According to r²SCAN, tetragonal Ca-Pd-Zn compound CaPd<sub>2</sub>Zn<sub>2</sub> [I4/mmm, tetragonal] has a ρλ figure of merit along the worst transport axis of 19.7 ×10⁻¹⁶ Ω m².

At the r²SCAN level, Sc2InN [R-3m] shows a ρλ figure of merit along the worst transport axis of 28.1 ×10⁻¹⁶ Ω m².

According to r²SCAN, orthorhombic MnGeO [Imm2, orthorhombic] has a ρλ figure of merit along the worst transport axis of 149 ×10⁻¹⁶ Ω m².

At the r²SCAN level, orthorhombic Y<sub>3</sub>MgAgAu<sub>2</sub>Al<sub>2</sub> [Amm2, orthorhombic] shows a ρλ figure of merit along the worst transport axis of 39.3 ×10⁻¹⁶ Ω m².

According to r²SCAN, Hf2ZrNiPd3As4 [Pm] has a ρλ figure of merit along the worst transport axis of 383 ×10⁻¹⁶ Ω m².

At the r²SCAN level, monoclinic Mo<sub>2</sub>Cr<sub>3</sub>B<sub>2</sub> (molybdenum chromium boride) [C2/m, monoclinic] shows a ρλ figure of merit along the worst transport axis of 16.7 ×10⁻¹⁶ Ω m².

According to r²SCAN, triclinic Ca-Pd-Au compound CaPd<sub>7</sub>Au<sub>4</sub> [P-1, triclinic] has a ρλ figure of merit along the worst transport axis of 24.0 ×10⁻¹⁶ Ω m².

At the r²SCAN level, hexagonal MgMn<sub>3</sub>Rh<sub>3</sub>P<sub>4</sub> (magnesium manganese rhodium phosphide) [P-6m2, hexagonal] shows a ρλ figure of merit along the worst transport axis of 33.3 ×10⁻¹⁶ Ω m².

According to r²SCAN, Ba4IrAg [C2/c] has a ρλ figure of merit along the worst transport axis of 104 ×10⁻¹⁶ Ω m².

At the r²SCAN level, monoclinic Ce<sub>4</sub>N<sub>2</sub>Te<sub>2</sub>S [C2/m, monoclinic] shows a ρλ figure of merit along the worst transport axis of 226 ×10⁻¹⁶ Ω m² and a spin polarization of the current of 7 %.

According to r²SCAN, tetragonal La-Rh-Zn compound La<sub>2</sub>Rh<sub>2</sub>Zn [P4/mbm, tetragonal] has a ρλ figure of merit along the worst transport axis of 29.6 ×10⁻¹⁶ Ω m².

According to r²SCAN, monoclinic Ca<sub>4</sub>Ni<sub>2</sub>RhC<sub>5</sub> (calcium nickel rhodium carbide) [C2/m, monoclinic] has a ρλ figure of merit along the worst transport axis of 440 ×10⁻¹⁶ Ω m².

According to r²SCAN, tetragonal PdPt<sub>7</sub>Ge<sub>2</sub>Bi<sub>2</sub> [I4/mmm, tetragonal] has a ρλ figure of merit along the worst transport axis of 53.4 ×10⁻¹⁶ Ω m².

At the r²SCAN level, trigonal La<sub>2</sub>Ag<sub>2</sub>GeSi [P3m1, trigonal] shows a ρλ figure of merit along the worst transport axis of 285 ×10⁻¹⁶ Ω m².

According to r²SCAN, tetragonal Zr-V-Fe compound Zr<sub>5</sub>VFe<sub>4</sub> [P4/mmm, tetragonal] has a ρλ figure of merit along the worst transport axis of 46.3 ×10⁻¹⁶ Ω m² and a spin polarization of the current of 8 %.

According to r²SCAN, monoclinic Sr<sub>2</sub>Ru<sub>2</sub>Ga<sub>2</sub>C (strontium ruthenium gallium carbide) [C2/m, monoclinic] has a ρλ figure of merit along the worst transport axis of 35.2 ×10⁻¹⁶ Ω m².

According to r²SCAN, orthorhombic Nb-Cu compound NbCu [Cmcm, orthorhombic] has a ρλ figure of merit along the worst transport axis of 20.2 ×10⁻¹⁶ Ω m².

According to r²SCAN, Ca3Y3Si4 [Amm2] has a ρλ figure of merit along the worst transport axis of 69.0 ×10⁻¹⁶ Ω m².

According to r²SCAN, TiPd4Al3 [R-3m] has a ρλ figure of merit along the worst transport axis of 17.2 ×10⁻¹⁶ Ω m².

At the r²SCAN level, monoclinic Ca<sub>2</sub>Rh<sub>2</sub>B (calcium rhodium boride) [C2/c, monoclinic] shows a ρλ figure of merit along the worst transport axis of 37.3 ×10⁻¹⁶ Ω m².

According to r²SCAN, D022-MgAl3 [I4/mmm] has a ρλ figure of merit along the worst transport axis of 6.86 ×10⁻¹⁶ Ω m².

At the r²SCAN level, orthorhombic Mg-Zn compound Mg<sub>2</sub>Zn<sub>5</sub> [Ibam, orthorhombic] shows a ρλ figure of merit along the worst transport axis of 13.0 ×10⁻¹⁶ Ω m².

At the r²SCAN level, trigonal Mg-Rh-Al compound MgRh<sub>3</sub>Al<sub>2</sub> [P-3m1, trigonal] shows a ρλ figure of merit along the worst transport axis of 19.5 ×10⁻¹⁶ Ω m².

According to r²SCAN, orthorhombic La-Mg-Bi compound La<sub>6</sub>Mg<sub>5</sub>Bi [Cmmm, orthorhombic] has a ρλ figure of merit along the worst transport axis of 39.1 ×10⁻¹⁶ Ω m².

According to r²SCAN, orthorhombic Ba-Ni-Ga compound BaNi<sub>2</sub>Ga<sub>3</sub> [Cmcm, orthorhombic] has a ρλ figure of merit along the worst transport axis of 26.8 ×10⁻¹⁶ Ω m².

At the r²SCAN level, monoclinic Cu-Ag compound Cu<sub>7</sub>Ag [C2/m, monoclinic] shows a ρλ figure of merit along the worst transport axis of 8.19 ×10⁻¹⁶ Ω m².

According to r²SCAN, orthorhombic ScB<sub>12</sub>C<sub>2</sub> [Imma, orthorhombic] has a ρλ figure of merit along the worst transport axis of 75.3 ×10⁻¹⁶ Ω m².

According to r²SCAN, tetragonal Sc<sub>2</sub>WRh<sub>5</sub>B<sub>2</sub> (scandium tungsten rhodium boride) [P4/mbm, tetragonal] has a ρλ figure of merit along the worst transport axis of 33.0 ×10⁻¹⁶ Ω m².

At the r²SCAN level, hexagonal Lu<sub>5</sub>Sn<sub>3</sub>O (lutetium tin oxide) [P6<sub>3</sub>/mcm, hexagonal] shows a ρλ figure of merit along the worst transport axis of 57.3 ×10⁻¹⁶ Ω m².

At the r²SCAN level, monoclinic PdAu<sub>2</sub>Sn<sub>2</sub>Sb<sub>2</sub> (palladium gold tin antimonide) [C2/m, monoclinic] shows a ρλ figure of merit along the worst transport axis of 19.0 ×10⁻¹⁶ Ω m².

At the r²SCAN level, orthorhombic Fe-Ga-Al compound Fe<sub>14</sub>GaAl [Cmmm, orthorhombic] shows a ρλ figure of merit along the worst transport axis of 13.2 ×10⁻¹⁶ Ω m² and a spin polarization of the current of 65 %.

According to r²SCAN, orthorhombic Y-Sc-Mg compound YSc<sub>5</sub>Mg<sub>6</sub> [Immm, orthorhombic] has a ρλ figure of merit along the worst transport axis of 13.5 ×10⁻¹⁶ Ω m².